Simulation summary

formula & symmetry & method & volume, as a learned potential alone relaxes it [Å³ per atom] & formation energy, as a learned potential alone relaxes it [eV per atom] & energy above rivals, as a learned potential alone relaxes it [meV per atom] \\
\hline
V$_{2}$K$_{2}$O$_{5}$ & Fdd2 & the learned potential PET-OMATPES, at its own relaxed structure and not DFT's & 16.31 & -2.387 & 108 \\
dimanganese phosphide (Mn$_{2}$P) & P4/nmm & a learned potential, which relaxed it where DFT didn't & 12.47 & -0.476 & 62 \\
BiCsF$_{4}$ & C222$_{1}$ & the learned potential PET-MAD, at its own relaxed structure and not DFT's & 19.61 & -2.731 & 38 \\
RuMg$_{7}$GdLi & P4/mmm & a learned potential, which relaxed it where DFT didn't & 21.63 & 0.036 & 111 \\
Sn$_{4}$InNi$_{3}$Cs & P6/mmm & a learned potential, which relaxed it where DFT didn't & 24.97 & -0.266 & 41 \\
ZrNbF6 & Fm-3m & the learned potential PET-MAD, at its own relaxed structure and not DFT's & 18.06 & -3.208 & 385 \\
calcium monoaluminate (CaAl$_{2}$O$_{4}$) & C2/c & the learned potential PET-MAD, at its own relaxed structure and not DFT's & 10.80 & -3.290 & 31 \\
chromium orthoborate (CrBO$_{3}$) & Pnma & a learned potential, which relaxed it where DFT didn't & 8.82 & -2.491 & 53 \\
WAcLuO$_{6}$ & P2$_{1}$/m & the learned potential PET-MAD, at its own relaxed structure and not DFT's & 14.92 & -3.249 & 30 \\
Mn$_{3}$NiMg$_{2}$O$_{8}$ & C2/m & a learned potential, which relaxed it where DFT didn't & 10.41 & -2.184 & 44 \\
MoFe2 & P63/mmc & a learned potential, which relaxed it where DFT didn't & 12.25 & 0.126 & 126 \\
LiBe4PSe3 & P3m1 & the learned potential PET-MAD, at its own relaxed structure and not DFT's & 16.13 & -0.810 & 43 \\